Computed values

r2SCAN run on ZrAgBe (space group Cmcm) finished: shear modulus G = 60 GPa, Young's modulus = 155 GPa